Crystal, Space group, Case, Method, Result
alpha-copper indium diselenide, -, "point defect Cd_In, site fraction 1/8", DFT-PBEsol, "cell parameter a 5.745 Å; unit cell dimension c 11.65 Å; ⟨dNN⟩ (dopant site, 4-fold coordination) 2.619 Å; change in average atomic volume -0.330 %"
L10 PtFe, -, "(1 1 0)-oriented surface, 9.5 Å thick film", MACE-MPA-0 (machine-learned potential), surface formation energy 2.0 J m-2
trigonal ordered Ga0.5Al0.5N, P3m1, "point defect Pb_Ga (site 1 of 2), site fraction 1/8", DFT-PBE, computed maximum bandgap in the neighbourhood of the Fermi energy 1.409 eV; computed energy gap between occupied and unoccupied states 0.000 eV
hexagonal ordered Hf0.25Zr0.75, P-6m2, -, RPBE, density of states N(E) averaged over approximately EF ± 0.2 eV 0.950 states/eV per atom; ⟨vF⟩ 3.119 10⁵ m/s